Relaxed structures from a DFT study of the reaction MoO2Br2* → MoO2Br* + Br* on Si-terminated Mo3Si(110) precovered with 7.4 Br per nm²

They can include metastable forms and reference structures, such as a clean host or a free molecule. Learned potentials proposed many of the starting structures, and made any amorphous part.

A slab (Br10Mo48Si24), relaxed in rev-vdW-DF2 with the first 32 atoms held:
82
Lattice="11.9807 0 0 -3.9936 11.2955 0 0 0 22.5" pbc="T T F"
Si 5.99 0 6
Si 9.984 1.412 6
Si 1.997 2.824 6
Si 5.99 4.236 6
Si -1.997 5.648 6
Si 1.997 7.06 6
Si 5.99 8.472 6
Si -1.997 9.884 6
Mo 0.499 0.706 6.865
Mo 3.494 0.706 6.865
Mo -0.499 3.53 6.865
Mo 8.486 3.53 6.865
Mo 4.493 6.354 6.865
Mo 7.488 6.354 6.865
Mo 0.499 9.178 6.865
Mo 3.494 9.178 6.865
Mo 7.987 0.706 7.729
Mo 5.99 2.118 7.729
Mo 3.994 3.53 7.729
Mo 1.997 4.942 7.729
Mo 0 6.354 7.729
Mo -1.997 7.766 7.729
Mo 7.987 9.178 7.729
Mo 5.99 10.589 7.729
Mo 1.498 2.118 8.594
Mo 10.483 2.118 8.594
Mo 6.489 4.942 8.594
Mo 9.485 4.942 8.594
Mo 2.496 7.766 8.594
Mo 5.491 7.766 8.594
Mo -1.498 10.589 8.594
Mo 1.498 10.589 8.594
Si 3.996 1.419 9.421
Si 7.971 2.815 9.437
Si -0.015 4.243 9.437
Si 3.985 5.646 9.429
Si 7.998 7.057 9.43
Si -0.003 8.481 9.442
Si 4.001 9.892 9.441
Si -3.979 11.282 9.421
Mo 9.436 0.645 10.324
Mo 6.53 0.761 10.333
Mo 5.433 3.465 10.317
Mo 2.543 3.623 10.322
Mo 1.419 6.282 10.332
Mo 6.56 9.248 10.313
Mo -1.438 6.47 10.37
Mo -2.541 9.053 10.371
Mo 2 0.721 11.063
Mo -0.016 2.106 11.137
Mo 9.972 3.496 11.103
Mo 7.991 4.944 11.11
Mo 5.992 6.359 11.141
Mo 3.99 7.768 11.073
Mo 2.002 9.193 11.159
Mo 0.013 10.599 11.152
Mo 4.394 1.958 12.047
Mo 7.569 10.772 12.027
Mo 7.583 2.224 12.07
Mo 0.404 4.74 12.079
Mo 3.629 5.097 12.091
Mo 4.392 10.508 12.065
Mo 8.306 7.499 12.238
Mo -0.328 8.021 12.246
Si 2.001 2.849 12.686
Si 5.937 4.209 12.703
Si 9.974 5.601 12.668
Si 2.017 7.063 12.672
Si 5.978 8.497 12.666
Si -1.991 9.936 12.663
Si 6.039 0.069 12.866
Si 9.923 1.363 12.854
Br -0.746 4.879 14.531
Br -3.229 10.687 14.505
Br 3.295 2.146 14.582
Br 7.11 3.404 14.59
Br 3.019 6.068 14.604
Br 4.945 9.337 14.585
Br 8.157 7.253 14.756
Br -0.303 8.228 14.753
Br 10.139 1.594 15.142
Br 1.862 11.051 15.131
